{"compound": "orthorhombic CaIn₂SnN₄", "space_group": "Pmn2₁", "method": "r²SCAN+rVV10", "density [g/cm³]": 5.79, "energy above competing phases [meV/atom]": 37, "cohesive energy [eV/atom]": 4.14}
{"compound": "trigonal TlTiSbO₆", "space_group": "P312", "method": "r²SCAN", "formation energy [eV per atom]": -1.91}
{"compound": "D03 Fe₃Co", "space_group": "Fm-3m", "system": "(211) facet", "method": "r²SCAN", "surface energy [J/m²]": 2.79}
{"compound": "Mn3PtO4(OH)8", "space_group": "P-1", "method": "r²SCAN+rVV10", "shear modulus [GPa]": 67, "Young's modulus [GPa]": 167}
{"compound": "trigonal CaCu₂Te₂", "space_group": "P-3m1", "method": "r²SCAN+rVV10", "volume [Å³ per atom]": 23.5}
{"compound": "KLa2SbTe2", "space_group": "P-3m1", "system": "(0001) surface", "method": "r²SCAN+rVV10", "surface energy [J/m²]": 0.47}
{"compound": "Sr5CuV3O13", "space_group": "P63/m", "method": "r²SCAN", "magnetic moment [μB per atom]": 0.00}
{"compound": "triclinic Sr₄W₃O₁₃", "space_group": "P-1", "method": "HSE", "calculated least direct gap [eV]": 4.19, "calculated band gap with spin-orbit coupling [eV]": 4.15, "density [g/cm³]": 5.86, "energy above competing phases [meV/atom]": 40}
{"compound": "tetragonal Y₄Te₅", "space_group": "I4/m", "system": "face: (0 0 1)", "method": "r²SCAN, with faces that a learned potential relaxed and DFT didn't", "formation energy of a 5 nm particle, from slabs that a learned potential relaxed and DFT didn't [eV per atom]": -1.486}
{"compound": "Zn7MnV16O48", "space_group": "C2/m", "system": "(111) surface", "method": "r²SCAN", "remark": "may be polar", "surface energy [J/m²]": 0.64}
{"compound": "monoclinic Sc₂Hf₃MoN₆", "space_group": "C2/m", "method": "r²SCAN", "bulk modulus [GPa]": 259}
{"compound": "tetragonal NbReO₆", "space_group": "P-42₁m", "system": "non-spin-polarized", "method": "r²SCAN+rVV10", "density [g/cm³]": 6.46, "cohesive energy [eV/atom]": 6.20}